First-principles data

According to DFT (LDA), O-substituted wurtzite AlN (anion-site fraction 6.25%) with compensating cation vacancies (cation-site fraction 2.08%) ((0001) film at -1% biaxial strain, Al47N45O3 cell, single domain) (remark: not checked against measurements) has a stiffness matrix element C11 of 395 GPa, a stiffness matrix element C12 of 152 GPa, a stiffness matrix element C13 of 111 GPa, a stiffness matrix element C33 of 380 GPa and a stiffness matrix element C44 of 107 GPa.